DFT results

theta-Al₂O₃ (space group C2/m), F_O-Hᵢ complex, charge -1, spin 1/2, on the O site with 3 Al at a mean 1.83 Å, about C1 symmetry, nucleus: Al with 6 O at 1.79 to 2.03 Å, 3.24 Å from the atom with the most spin | DD-PBE0 on HSE06 geometries (remark: this charge is never the stable one; the isotropic part lacks core polarization) | a_iso(²⁷Al): 66.9 MHz | ²⁷Al dipolar hyperfine coupling b (A∥ = a_iso + 2b): 2.71 MHz
2H-AlN, Ti_Al-Zr_Al complex, charge -1, spin 1/2, about Cs symmetry, nucleus: Al with 4 N at 1.80 to 1.91 Å, 3.19 Å from the atom with the most spin, mean of 2 alike | DD-PBE0 on HSE06 geometries (remark: the ground state is unsure; the isotropic part lacks core polarization) | a_iso(²⁷Al): 22.8 MHz | ²⁷Al dipolar hyperfine coupling b (A∥ = a_iso + 2b): 1.45 MHz
hexagonal BN, Al_B-Be_B complex, at the measured lattice, charge +1, spin 1, about C1 symmetry, nucleus: Al with 4 N at 1.77 to 2.01 Å, part of the defect, 1.79 Å from the atom with the most spin | hybrid DFT (HSE06) (remark: the isotropic part lacks core polarization) | a_iso(²⁷Al): -23.5 MHz | ²⁷Al dipolar hyperfine coupling b (A∥ = a_iso + 2b): 1.94 MHz
HfSiO4 (space group I41/amd), Al on Si's site next to P on Si's site, charge +1, spin 1/2, about Cs symmetry, nucleus: Al with 4 O at 1.70 to 1.81 Å, part of the defect, 1.81 Å from the atom with the most spin | PBEsol on HSE06 geometries (remark: the isotropic part lacks core polarization) | a_iso(²⁷Al): -18.2 MHz | ²⁷Al dipolar hyperfine coupling b (A∥ = a_iso + 2b): 0.78 MHz
rutile SnO₂, Al_Sn-Sb_Sn complex, charge +1, spin 1/2, about C1 symmetry, nucleus: Al with 6 O at 1.85 to 2.12 Å, part of the defect, 2.12 Å from the atom with the most spin | r2SCAN on HSE06 geometries (remark: the isotropic part lacks core polarization) | a_iso(²⁷Al): -13.2 MHz | ²⁷Al dipolar hyperfine coupling b (A∥ = a_iso + 2b): 0.59 MHz
ZrHfO₄ (space group Pc), Al_Zr-Ti_Hf complex, polar orthorhombic phase, Hf and Zr in alternate (001) planes, charge -2, spin 1/2, about C1 symmetry, nucleus: Al with 6 O at 1.91 to 2.12 Å, part of the defect, 4.11 Å from the atom with the most spin | DD-PBE0 on HSE06 geometries (remark: the isotropic part lacks core polarization) | a_iso(²⁷Al): 0.30 MHz | ²⁷Al dipolar hyperfine coupling b (A∥ = a_iso + 2b): 0.30 MHz